Calculated properties

Task: estimate the r²SCAN+SOC result for an antimony-for-arsenic substitution in ScZr2As (space group Cmcm) (1 in 6).
Answer: electronic DOS in a window of about ±0.4 eV centered on the Fermi energy 0.814 states/eV per atom

Q: What does r²SCAN+SOC give for Ti2NbMo5 (space group I4/mmm)?
A: The electronic DOS in a window of about ±0.4 eV centered on the Fermi energy is 0.987 states/eV per atom.

Task: estimate the BEEF-vdW result for a palladium-for-tungsten substitution in hP12-tungsten diboride (6.25% Pd).
Answer: electronic DOS in a window of about ±0.4 eV centered on the Fermi energy 0.270 states/eV per atom

Q: What does HSE06 hybrid DFT give for Nb4VTl (space group Amm2)?
A: The electronic DOS in a window of about ±0.4 eV centered on the Fermi energy is 0.603 states/eV per atom and the V5Tl–Nb5Tl mixing energy (Cmmm endmembers as reference) is 25.27 meV atom⁻¹.

Task: estimate the DFT (PBEsol) result for neutral boron on the nickel site in HfNi2B2 (space group I4/mmm) (25-atom cell).
Answer: electronic DOS in a window of about ±0.4 eV centered on the Fermi energy 0.513 states/eV per atom

Q: What does vdW-DF give for an iron-for-platinum substitution (site 1 of 3) in Pt5Ag3 (space group Cm) (1 in 20)?
A: The electronic DOS in a window of about ±0.4 eV centered on the Fermi energy is 0.748 states/eV per atom, the spin polarisation near the Fermi level is -6.00 %, the total spin magnetic moment of the cell is 3.759 Bohr magnetons and the maximum spin magnetic moment on a single atom is 3.165 Bohr magnetons.

Task: estimate the r²SCAN-L result for neutral oxygen at an interstitial site in PtPd4Ni4 (space group I4/mmm) (27-atom cell).
Answer: electronic DOS in a window of about ±0.4 eV centered on the Fermi energy 1.196 states/eV per atom, spin polarisation near the Fermi level -58.57 %, total spin magnetic moment of the cell 14.87 Bohr magnetons and maximum spin magnetic moment on a single atom 0.883 Bohr magnetons

Q: What does r2SCAN meta-GGA give for a cadmium-for-aluminum substitution (12-fold site) in Ir5Al6 (space group C2/m) (1 in 18)?
A: The electronic DOS in a window of about ±0.4 eV centered on the Fermi energy is 0.239 states/eV per atom.

Task: estimate the HSE06 hybrid DFT result for neutral barium on the calcium site in BaCa (space group R-3m) (32-atom cell).
Answer: electronic DOS in a window of about ±0.4 eV centered on the Fermi energy 1.161 states/eV per atom

Task: estimate the DFT (PBEsol) result for a zinc-for-palladium substitution (11-fold site) in Pd2P (space group P31m) (1 in 18).
Answer: electronic DOS in a window of about ±0.4 eV centered on the Fermi energy 0.518 states/eV per atom

Q: What does HSEsol give for Ca2InGa3Al4 (space group P-4m2)?
A: The electronic DOS in a window of about ±0.4 eV centered on the Fermi energy is 0.229 states/eV per atom.

Task: estimate the HSE06 hybrid DFT result for an indium-for-gold substitution in La2AuGe (space group P4/mmm) (1 in 8) (remark: doubtful: it relaxed to a cell whose proportions differ from the given one's by over 8%).
Answer: electronic DOS in a window of about ±0.4 eV centered on the Fermi energy 0.654 states/eV per atom